First-principles data

1. LiSrPdAs2 in #119: r2SCAN meta-GGA average Bader volume per Li atom 3.4 Å³, average Bader volume per Sr atom 18.6 Å³, average Bader volume per Pd atom 22.4 Å³, average Bader volume per As atom 27.0 Å³
2. Cu2GeTe3 in #44: r2SCAN+rVV10 average Bader volume per Cu atom 16.7 Å³, average Bader volume per Ge atom 21.4 Å³, average Bader volume per Te atom 34.5 Å³
3. La8Ru2Zn in #12: r2SCAN meta-GGA average Bader volume per La atom 35.9 Å³, average Bader volume per Ru atom 28.6 Å³, average Bader volume per Zn atom 24.9 Å³
4. Tl2CeSe3 in #12: r2SCAN+rVV10 average Bader volume per Tl atom 30.8 Å³, average Bader volume per Ce atom 20.0 Å³, average Bader volume per Se atom 33.4 Å³
5. Rh5GeSi2 in #55: r2SCAN meta-GGA average Bader volume per Rh atom 15.5 Å³, average Bader volume per Ge atom 11.4 Å³, average Bader volume per Si atom 10.0 Å³
6. AlAmTeO6 in P-31c: r2SCAN meta-GGA average Bader volume per Al atom 3.2 Å³, average Bader volume per Am atom 18.3 Å³, average Bader volume per Te atom 8.4 Å³, average Bader volume per O atom 13.8 Å³
7. CaCoTe2O8 in #65: r2SCAN+U average Bader volume per Ca atom 10.7 Å³, average Bader volume per Co atom 9.5 Å³, average Bader volume per Te atom 9.2 Å³, average Bader volume per O atom 13.6 Å³
8. Ba2Cu(AsO4)2 in #12: r2SCAN+U average Bader volume per Ba atom 25.1 Å³, average Bader volume per Cu atom 13.7 Å³, average Bader volume per As atom 7.9 Å³, average Bader volume per O atom 16.7 Å³
9. AgCuCr2O4 in #187: r2SCAN+U average Bader volume per Ag atom 17.7 Å³, average Bader volume per Cu atom 14.2 Å³, average Bader volume per Cr atom 7.7 Å³, average Bader volume per O atom 11.1 Å³
10. BaZrIr in #129: r2SCAN meta-GGA average Bader volume per Ba atom 31.2 Å³, average Bader volume per Zr atom 16.0 Å³, average Bader volume per Ir atom 38.0 Å³
11. La2AgAl3 in #8: r2SCAN meta-GGA average Bader volume per La atom 24.4 Å³, average Bader volume per Ag atom 27.5 Å³, average Bader volume per Al atom 22.6 Å³
12. Ba2TbSbO6 in Fm-3m: r2SCAN meta-GGA average Bader volume per Ba atom 23.0 Å³, average Bader volume per Tb atom 13.1 Å³, average Bader volume per Sb atom 8.7 Å³, average Bader volume per O atom 13.9 Å³